Within PBE0@PBE, orthorhombic MgSn3O4 (#38) ((001) plane strained biaxially by +0.8%) is found to have a calculated bandgap energy of 2.2 eV.
rhombohedral Sn2Cu3Pd3 (#166) (using the Ni3Cu3Sn2 cell parameters) was studied in PBEsol, where its calculated bandgap energy equals 0.0 eV.
A sheet of InS (on the lattice of InSe) was studied in WC, where its calculated bandgap energy equals 1.2 eV.
Within r2SCAN, monoclinic ordered Y3Sc0.5Al0.5N4 (#12) is found to have a calculated bandgap energy of 0.6 eV.
RuNiCu2 (P4/mmm) (at 6 GPa) was studied in rSCAN, where its calculated bandgap energy equals 0.0 eV.
trigonal Ge2Sb2S5 (#164) (using the Ge2Ga2S5 cell parameters) was studied in HSEsol, where its calculated bandgap energy equals 0.0 eV.
Within PBEsol, tetragonal ordered Sc0.5In0.5N (#123) (using the ScGaN2 cell parameters) is found to have a calculated bandgap energy of 0.4 eV.
Within HSE06@PBE, rhombohedral Ba2OS (#166) is found to have a calculated bandgap energy of 3.0 eV.
VMoN2 (P63/mmc) was studied in PBEsol, where its calculated bandgap energy equals 0.0 eV.
Within PBE, tetragonal Ga2CuAgSe4 (#82) is found to have a calculated bandgap energy of 0.2 eV.
Within HSE06@PBE, LiBiO3 (R-3c) is found to have a calculated bandgap energy of 1.7 eV. Measurements on LiBiO3 (Pccn) find an optical gap of 1.7 eV (diffuse reflectance).
Within r2SCAN, orthorhombic Pt3Sc2Si2 (#55) ((010) plane strained biaxially by +2.25%) is found to have a calculated bandgap energy of 0.0 eV.